Simulation summary

[r2SCAN] tetragonal Ca₂Au₃Al₄Ge (space group #115): states at Fermi level with spin-orbit coupling = 0.42 per eV per atom
[r2SCAN] Y5Ir4Cu (space group P4/mmm): states at Fermi level with spin-orbit coupling = 0.39 per eV per atom, cohesive energy with spin-orbit coupling = 5.72 eV/atom
[r2SCAN] CaCuSn2 (space group Cmcm): states at Fermi level with spin-orbit coupling = 0.32 per eV per atom
[r2SCAN+rVV10] ScZrTe2 (space group P4mm): states at Fermi level with spin-orbit coupling = 0.19 per eV per atom
[r2SCAN] tetragonal Ti₂NbIr (space group #131): states at Fermi level with spin-orbit coupling = 0.73 per eV per atom, cohesive energy with spin-orbit coupling = 6.11 eV/atom
[r2SCAN] ZrSnSb (space group Fddd): states at Fermi level with spin-orbit coupling = 0.48 per eV per atom
[r2SCAN] monoclinic Pd₄InBi (space group #12): states at Fermi level with spin-orbit coupling = 0.43 per eV per atom
[r2SCAN] orthorhombic TiNbIrPt (space group #47): states at Fermi level with spin-orbit coupling = 0.92 per eV per atom, cohesive energy with spin-orbit coupling = 6.39 eV/atom
[r2SCAN+rVV10] orthorhombic Sc₅Sb₄Te (space group #71): states at Fermi level with spin-orbit coupling = 0.26 per eV per atom
[r2SCAN] orthorhombic Y₄NiIr₃ (space group #47): states at Fermi level with spin-orbit coupling = 0.43 per eV per atom, cohesive energy with spin-orbit coupling = 5.73 eV/atom
[r2SCAN] tetragonal CaPt₂AlSn (space group #129): states at Fermi level with spin-orbit coupling = 0.53 per eV per atom
[r2SCAN] hexagonal Y₁₀Ge₃Te₃ (space group #189): states at Fermi level with spin-orbit coupling = 0.54 per eV per atom
[r2SCAN] tetragonal AgAuO₂ (space group #98): states at Fermi level with spin-orbit coupling = 0.15 per eV per atom
[r2SCAN] Rb2Cu3HgF12 (space group C2/m): states at Fermi level with spin-orbit coupling = 0.21 per eV per atom
[r2SCAN] hexagonal HfNi₆Ge₄ (space group #187): states at Fermi level with spin-orbit coupling = 0.63 per eV per atom
[r2SCAN] monoclinic Ta₄Nb₄Mo₃ (space group #12): states at Fermi level with spin-orbit coupling = 0.99 per eV per atom